{"formula": "PuRu2Si2", "sg": "I4/mmm", "case": "(100) surface, 4.1 Å film", "xc": "r2SCAN meta-GGA", "vacuum work function [eV]": 4.40}
{"formula": "TlLaSeTe(11-20) slab", "sg": "R3m, rhombohedral", "case": "thickness t = 11.2 Å", "xc": "DFT (PBEsol)", "ionisation energy [eV]": 4.11}